DFT results

Crystal & Space group & Method & Incompressibility [GPa] \\
\hline
thorium hafnium nitride (ThHf$_{2}$N$_{4}$) & Cmcm & DFT-r2SCAN & 222 \\